[DFT (r2SCAN)] KTl3(SeO3)2 (space group P-3m1, #164): DOS effective mass md* of the conduction band = 3.1 m₀, CB effective density of states at 300 K = 1.4e+20 cm⁻³, ΔE to next CB = 0.19 eV, effective hole mass = 1.8 m₀, valence-band density-of-states effective mass = 8.5 m₀, effective density of states in the valence band at 300 K = 6.2e+20 cm⁻³
[r2SCAN+rVV10] C8H8CuN2O6 (space group P21/c, #14): DOS effective mass md* of the conduction band = 13 m₀, CB effective density of states at 300 K = 1.2e+21 cm⁻³, E(next same-spin CB) − E(lowest CB) = 0.00 eV, separation between the spin-up and spin-down conduction band minima = 2.63 eV, valence-band density-of-states effective mass = 16 m₀, effective density of states in the valence band at 300 K = 1.5e+21 cm⁻³
[r2SCAN+U] InGaVF6 (space group P312, #149): DOS effective mass md* of the conduction band = 1.4 m₀, CB effective density of states at 300 K = 4.3e+19 cm⁻³, E(next same-spin CB) − E(lowest CB) = 0.06 eV, valence-band density-of-states effective mass = 31 m₀, effective density of states in the valence band at 300 K = 4.4e+21 cm⁻³, separation of the two highest valence bands in the VBM spin channel = 0.00 eV
[DFT (r2SCAN)] CoSbS3 (space group Pnma, #62): DOS effective mass md* of the conduction band = 1.8 m₀, CB effective density of states at 300 K = 5.9e+19 cm⁻³, ΔE to next CB = 0.00 eV, effective hole mass = 0.74 m₀, valence-band density-of-states effective mass = 0.76 m₀, effective density of states in the valence band at 300 K = 1.6e+19 cm⁻³